| Formula | Symmetry | Functional | Elastic Debye temperature [K] |
|---|---|---|---|
| AgRhSe2 | #166 | GGA-PBEsol | 144.9 |
| RbIrTe2 | #194 | GGA-PBEsol | 195.4 |
| HfZrCo2Zn | Imm2 | HSE12s | 257.7 |
| Cd2Mg2STe3 | #38 | PET-MAD-S 1.6 (machine-learned potential) | 185.2 |